Simulation summary

Compound  Space group  Case  Method  DOS within ~0.4 eV of E_F [states/eV per atom]
RuPtCu2Al8  C222  neutral Pt-on-Cu antisite (next to 8 Al and 2 Ru), 36-atom cell  DFT (PBEsol)  0.414